Computed values

r2SCAN run on NaInSi2O6 clinopyroxene, at 600 K finished: median mean free path of heat-carrying phonons = 3.4 nm, v_median of heat-carrying phonons = 3.2 km s⁻¹, κ-weighted median phonon relaxation time = 1.2 ps